Calculations on PtAu3 in Pmmm with r2SCAN yield a calculated band gap of 0.00 eV.

With PET-OMat-S (machine-learned potential), we obtain for Zn5S2Te3 in R3m (remark: without LO-TO splitting) a highest optical phonon frequency at Γ of 303 cm⁻¹.